Computed values

[r²SCAN+SOC] Ba2S2Se2Sn (No. 11): carrier concentration n = p in the undoped material at 900 K = 2.1e+14 cm⁻³